With vdW-DF, we obtain for the (11-20) face of AlB2-type hafnium diboride (space group P6/mmm, #191) (6.3 Å film) a theoretical band gap of 0.00 eV. Measurements on bulk HfB2 (P6/mmm) find a band gap of 0 eV (a metal, no gap).
With r²SCAN, we obtain for Cd3S2Se (space group P3m1) a theoretical widest gap near the Fermi level of 1.155 eV and a theoretical gap between filled and empty levels of 1.155 eV.
With PW91, we obtain for the (010) face of orthorhombic Ca-Ag compound CaAg (space group Cmcm, #63) (17.1 Å film) a theoretical band gap of 0.00 eV.
With PBEsol, we obtain for a neutral Sr vacancy in Na2Sr2CS (space group P-6) (36-atom cell, from the pure elements) (remark: doubtful) a defect formation energy of 1.24 eV.